DFT results

Q: What does r²SCAN give for Ba2Pd3O8 (R-3m)?
A: The net magnetic moment μ is 0.00 μ_B/atom.

Task: estimate the r²SCAN result for VW6O12 (R3).
Answer: net magnetic moment μ 0.16 μ_B/atom

Task: estimate the r²SCAN result for Ba3Sc2IrO9 (P-3m1) (remark: the magnetic order is undecided).
Answer: maximum local magnetic moment 1.07 μB and spontaneous magnetization 0.00 T

Q: What does r²SCAN give for dititanium nitride (Ti2N) (Fd-3m)?
A: The net magnetic moment μ is 0.00 μ_B/atom.

Task: estimate the r²SCAN result for KV3Mo2O14 (Cm).
Answer: E_form -2.29 eV atom⁻¹

Q: What does r²SCAN give for HfZr3Mn4Fe16 (P-43m)?
A: The E_form is -0.12 eV atom⁻¹.

Q: What does r2SCAN+U, an upper bound give for FeAlO3 (R3c)?
A: The energy barrier for polarization reversal is 125.3 meV/atom.

Q: What does r²SCAN give for the MnAlSi(110) surface (I4mm) (spin polarisation off)?
A: The electron work function is 4.30 eV.

Task: estimate the r²SCAN result for GeSbTe3 (R3m).
Answer: rms electron velocity at the Fermi level 6.74 10⁵ m/s, ħω_p,a 4.77 eV, plasma frequency for light polarized along b 4.77 eV, ħω_p,c 4.09 eV and r2SCAN plasma frequency anisotropy ω_p,max − ω_p,min 0.69 eV

Task: estimate the Ziman's formula (on r2SCAN's electron-phonon coupling, with PBEsol's spin-orbit correction) result for Hf2InP (P63/mmc) (spin-orbit: if heavy).
Answer: temperature coefficient of the phonon-limited resistivity at 300 K (r2SCAN, with any spin-orbit correction) 0.351 % per K

Task: estimate the r²SCAN result for Mo2TcGe (P42/mmc).
Answer: r2SCAN logarithmically averaged phonon energy ħω_log 20.0 meV, λ_L (clean limit, r2SCAN) 41 nm, coherence length ξ of the defect-free superconductor calculated with the r2SCAN functional 152 nm, superconducting gap variation over the Fermi surface (r2SCAN) 53 % and r2SCAN-calculated λ × mean-squared phonon energy 284 meV²

Task: estimate the r²SCAN result for the (011) surface plane of thallium(I) metaphosphate (TlPO3) (P212121) (remark: perhaps lowered by a distortion).
Answer: E_surf 0.24 J/m2